Calculated properties

compound  symmetry  system  theory  remark  no-phonon line energy for hole trapping by the defect in charge state 0 [eV]  reorganization energy for hole capture by the q = 0 defect [eV]  average vibrational quantum for hole capture by a center of charge 0 [meV]  lower limit on the Huang–Rhys factor for hole capture by a center of charge 0  classical barrier height E_b for nonradiative h⁺ capture at q = 0 [eV]  PL peak position for radiative hole capture by the 0 charge state [eV]
calcium pyrovanadate  No. 12  point defect F_O, 4i Wyckoff site with reduced coordinates (0.39, 0, 0.71)  r2SCAN with HSE06 band edges  further charges may be stable  3.10  0.96  89  10.9  1.18  2.13